Calculated properties

With transition-state theory on r2SCAN+rVV10 (no better than guessing on published processes), we obtain for the initial uptake of HfCl4 after the inhibitor acetylacetone (enol) (100 Pa; a full layer wherever it stays) on pair of bare Pt(111) and, as its reference, amorphous SiO2 with 4.1 OH/nm² (precursor at 10 Pa) (remark: this method missed its lab check on sticking probabilities; first steps on ideal surfaces, not a film's selectivity; one patch of a glass that a learned potential made; the slab has a lower form; this approach missed its lab check on selectivity) a log10(R_Pt(111)/R_SiO2) for uptake at 150 °C of -0.2, a log10(R_Pt(111)/R_SiO2) for uptake at 250 °C of -0.7 and a log10(R_Pt(111)/R_SiO2) for uptake at 350 °C of -1.2. With DD-r2SCAN, we obtain for a vacant La site in hexagonal La2O3 (P-3m1, #164) (net spin 1 μB at charge 0 and 0 μB at charge -1, in a metastable form at charge -1) (remark: the same atoms are lower as another defect; from an extrapolated curve; such barriers missed their lab check, and real ones can be far lower) a Marcus electron-capture barrier, q = 0 of 1.47 eV.